| compound | system | theory | remark | result |
|---|---|---|---|---|
| In-Zn-O in the amorphous phase (In:Zn at. ratio 2:1) | In atom (bonded to 5 O; 3.71 Å from the defect) at an O vacancy holding one H (charge +1; as H on metal; the missing O was bonded to 4 In; nearest metals In at 1.9 Å, In at 2.1 Å, In at 2.4 Å, In at 2.6 Å and In at 3.3 Å) | LAK on r²SCAN geometries | such values missed their lab check, which had only other elements; a learned potential made the glass | quadrupole coupling C_Q of ¹¹⁵In -175 MHz |
| non-crystalline In–Ga–Zn oxide with [In]:[Ga]:[Zn] = 1:1:2 | In atom (bonded to 5 O at 2.02 to 2.61 Å), defect-free, quenched sample 8 | HSE06 on r²SCAN geometries | such values missed their lab check, which had only other elements; a learned potential made the glass | quadrupole coupling C_Q of ¹¹⁵In -326 MHz |
| amorphous In-Ga-Zn oxide (In:Ga:Zn = 5:1:6) | In atom (bonded to 5 O; 2.64 Å from the defect) at an O vacancy holding one H (charge -1; as H on metal; the missing O was bonded to 3 In and 1 Ga; nearest metals In at 2.2 Å, In at 2.6 Å, Ga at 2.7 Å, In at 2.8 Å and In at 3.3 Å) | HSE06 on r²SCAN geometries | such values missed their lab check, which had only other elements; a learned potential made the glass; it may ionize in a larger cell; metals trap two of the electrons, and in HSE06 such forms are almost never as stable as charge +1 | quadrupole coupling C_Q of ¹¹⁵In -346 MHz |
| amorphous In2O3 | In atom (bonded to 6 O; 3.94 Å from the defect) at an O vacancy (charge +2; the missing O was bonded to 3 In; nearest metals In at 2.2 Å, In at 2.4 Å, In at 2.6 Å, In at 3.0 Å and In at 3.4 Å) | LAK on r²SCAN geometries | such values missed their lab check, which had only other elements; a learned potential made the glass | quadrupole coupling C_Q of ¹¹⁵In -189 MHz |
| In-Ga-O in the amorphous phase (In:Ga at. ratio 2:1) | In atom (bonded to 6 O; 2.55 Å from the defect) at interstitial H (charge +1; as a hydroxyl; nearest metals In at 2.3 Å, In at 2.5 Å, In at 2.8 Å, In at 2.8 Å and In at 2.8 Å) | HSE06 on r²SCAN geometries | such values missed their lab check, which had only other elements; a learned potential made the glass | quadrupole coupling C_Q of ¹¹⁵In 243 MHz |
| amorphous In-Zn oxide (In:Zn = 1:5) | In atom (bonded to 5 O; 2.85 Å from the defect) at an O vacancy holding two H (charge +2; as one H on metal and a hydroxyl; the missing O was bonded to 2 In and 2 Zn; nearest metals Zn at 1.9 Å, Zn at 1.9 Å, In at 2.6 Å, In at 2.9 Å and Zn at 3.3 Å) | LAK on r²SCAN geometries | such values missed their lab check, which had only other elements; a learned potential made the glass | quadrupole coupling C_Q of ¹¹⁵In 248 MHz |
| amorphous In-Ga-Zn oxide (In:Ga:Zn = 3:2:1) | In atom (bonded to 5 O and 1 H; to 6 O without the defect; 2.01 Å from the defect) at an O vacancy holding one H (charge -1; as H on metal; the missing O was bonded to 3 In; nearest metals In at 1.9 Å, In at 2.0 Å, In at 2.4 Å, In at 3.0 Å and Ga at 3.5 Å) | r2SCAN meta-GGA | such values missed their lab check, which had only other elements; a learned potential made the glass; metals trap two of the electrons, and in HSE06 such forms are almost never as stable as charge +1 | quadrupole coupling C_Q of ¹¹⁵In 252 MHz; field-gradient asymmetry η 0.64 |
| non-crystalline In–Ga–Zn oxide with [In]:[Ga]:[Zn] = 3:1:1 | In atom (bonded to 5 O at 2.07 to 2.57 Å), defect-free, quenched sample 7 | r2SCAN meta-GGA | such values missed their lab check, which had only other elements; a learned potential made the glass | quadrupole coupling C_Q of ¹¹⁵In 218 MHz; field-gradient asymmetry η 0.69 |
| In-Zn-O in the amorphous phase (In:Zn at. ratio 5:1) | In atom (bonded to 6 O; 2.63 Å from the defect) at interstitial H (charge -1; as a hydroxyl; nearest metals In at 2.6 Å, In at 2.6 Å, In at 2.7 Å, Zn at 2.9 Å and In at 2.9 Å) | HSE06 on r²SCAN geometries | such values missed their lab check, which had only other elements; a learned potential made the glass; it may ionize in a larger cell; metals trap two of the electrons, and in HSE06 such forms are almost never as stable as charge +1; includes a lasting rearrangement of the glass | quadrupole coupling C_Q of ¹¹⁵In 64 MHz |
| non-crystalline In–Ga–Zn oxide with [In]:[Ga]:[Zn] = 2:1:3 | In atom (bonded to 5 O; to 6 O without the defect; 3.39 Å from the defect) at interstitial H (charge -1; as a hydroxyl; nearest metals Zn at 2.3 Å, Zn at 2.4 Å, Zn at 2.5 Å, Zn at 2.6 Å and In at 2.8 Å) | LAK on r²SCAN geometries | such values missed their lab check, which had only other elements; a learned potential made the glass; metals trap two of the electrons, and in HSE06 such forms are almost never as stable as charge +1; includes a lasting rearrangement of the glass | quadrupole coupling C_Q of ¹¹⁵In 229 MHz |
| non-crystalline In–Ga–Zn oxide with [In]:[Ga]:[Zn] = 2:3:1 | In atom (bonded to 6 O; 3.58 Å from the defect) at an O vacancy (charge 0; the missing O was bonded to 1 In and 2 Ga; nearest metals In at 1.6 Å, Ga at 1.8 Å, Ga at 2.1 Å, In at 2.9 Å and In at 3.6 Å) | HSE06 on r²SCAN geometries | such values missed their lab check, which had only other elements; a learned potential made the glass; the sign means little, as η is near 1 | quadrupole coupling C_Q of ¹¹⁵In 70 MHz |
| In-Ga-O in the amorphous phase (In:Ga at. ratio 3:1) | In atom (bonded to 5 O; to 6 O without the defect; 2.45 Å from the defect) at an O vacancy holding two H (charge +2; as one H on metal and a hydroxyl; the missing O was bonded to 3 In and 1 Ga; nearest metals In at 2.1 Å, Ga at 2.2 Å, In at 2.2 Å, In at 2.5 Å and In at 3.4 Å) | LAK on r²SCAN geometries | such values missed their lab check, which had only other elements; a learned potential made the glass | quadrupole coupling C_Q of ¹¹⁵In -246 MHz |
| non-crystalline In–Ga–Zn oxide with [In]:[Ga]:[Zn] = 10:1:1 | In atom (bonded to 5 O at 2.06 to 2.19 Å), defect-free, quenched sample 6 | HSE06 on r²SCAN geometries | such values missed their lab check, which had only other elements; a learned potential made the glass; the sign means little, as η is near 1 | quadrupole coupling C_Q of ¹¹⁵In 136 MHz |
| In-Zn-O in the amorphous phase (In:Zn at. ratio 1:2) | In atom (bonded to 5 O at 2.10 to 2.26 Å), defect-free, quenched sample 6 | HSE06 on r²SCAN geometries | such values missed their lab check, which had only other elements; a learned potential made the glass | quadrupole coupling C_Q of ¹¹⁵In -191 MHz |
| In-Ga-O in the amorphous phase (In:Ga at. ratio 1:2) | In atom (bonded to 5 O at 2.03 to 2.32 Å), defect-free, quenched sample 7 | HSE06 on r²SCAN geometries | such values missed their lab check, which had only other elements; a learned potential made the glass | quadrupole coupling C_Q of ¹¹⁵In -274 MHz |
| non-crystalline In–Ga–Zn oxide with [In]:[Ga]:[Zn] = 1:2:1 | In atom (bonded to 6 O; 2.73 Å from the defect) at interstitial H (charge -1; as a hydroxyl; nearest metals Ga at 2.5 Å, In at 2.7 Å, In at 3.0 Å, Ga at 3.1 Å and Zn at 3.1 Å) | LAK on r²SCAN geometries | such values missed their lab check, which had only other elements; a learned potential made the glass; it may ionize in a larger cell; metals trap two of the electrons, and in HSE06 such forms are almost never as stable as charge +1 | quadrupole coupling C_Q of ¹¹⁵In 153 MHz |
| amorphous InGaZnO4 | In atom (with a share of the trapped electrons; neighbours O at 2.04, 2.20, 2.23 and 2.37 Å; nearest metal Zn at 2.94 Å; 2.05 Å from the defect) at an O vacancy holding one H (charge -1; as H on metal; the missing O was bonded to 3 In and 1 Zn; nearest metals In at 1.7 Å, Zn at 1.7 Å, In at 2.1 Å, In at 2.5 Å and Ga at 3.6 Å) | r2SCAN meta-GGA | such values missed their lab check, which had only other elements; a learned potential made the glass; it may ionize in a larger cell; metals trap two of the electrons, and in HSE06 such forms are almost never as stable as charge +1 | quadrupole coupling C_Q of ¹¹⁵In -276 MHz; field-gradient asymmetry η 0.30 |
| In-Zn-O in the amorphous phase (In:Zn at. ratio 1:1) | In atom (bonded to 6 O; 3.80 Å from the defect) at interstitial H (charge -1; as H on metal; nearest metals Zn at 1.6 Å, In at 1.9 Å, Zn at 2.2 Å, In at 3.2 Å and In at 3.2 Å) | HSE06 on r²SCAN geometries | such values missed their lab check, which had only other elements; a learned potential made the glass; usually not the lowest form at this charge | quadrupole coupling C_Q of ¹¹⁵In -75 MHz |
| non-crystalline In–Ga–Zn oxide with [In]:[Ga]:[Zn] = 4:1:1 | In atom (bonded to 6 O; 3.52 Å from the defect) at interstitial H (charge +1; as a hydroxyl; nearest metals Zn at 2.4 Å, Zn at 2.5 Å, In at 2.6 Å, Ga at 2.6 Å and Ga at 2.8 Å) | LAK on r²SCAN geometries | such values missed their lab check, which had only other elements; a learned potential made the glass | quadrupole coupling C_Q of ¹¹⁵In -101 MHz |
| In-Ga-O in the amorphous phase (In:Ga at. ratio 1:1) | In atom (bonded to 4 O and 1 H; to 5 O without the defect; 1.91 Å from the defect) at an O vacancy holding one H (charge -1; as H on metal; the missing O was bonded to 1 In and 3 Ga; nearest metals In at 1.5 Å, Ga at 1.7 Å, Ga at 2.1 Å, Ga at 2.7 Å and Ga at 3.0 Å) | r2SCAN meta-GGA | such values missed their lab check, which had only other elements; a learned potential made the glass; metals trap two of the electrons, and in HSE06 such forms are almost never as stable as charge +1; includes a lasting rearrangement of the glass | quadrupole coupling C_Q of ¹¹⁵In 272 MHz; field-gradient asymmetry η 0.39 |
| amorphous In-Ga-Zn oxide (In:Ga:Zn = 2:1:1) | In atom (bonded to 5 O; 2.80 Å from the defect) at an O vacancy with one H 2.1 Å away (charge -1; as H on metal; the missing O was bonded to 2 In and 1 Ga; the metals nearest to the vacant site are Ga at 1.5 Å, In at 1.7 Å, In at 2.3 Å, Ga at 3.8 Å and In at 3.9 Å) | LAK on r²SCAN geometries | such values missed their lab check, which had only other elements; a learned potential made the glass; metals trap two of the electrons, and in HSE06 such forms are almost never as stable as charge +1 | quadrupole coupling C_Q of ¹¹⁵In -345 MHz |